First-principles data

With B2GP-PLYP-D3(BJ)//ωB97X-D3(BJ), we obtain for the gas-phase ion-pair formation e⁻ + NEt2 → CH3CHNCH2CH3⁺ + H⁻ + e⁻ (parent molecule: diethylaminyl radical) (remark: not checked against measurements) a thermochemical threshold Eth(0 K) of 9.23 eV.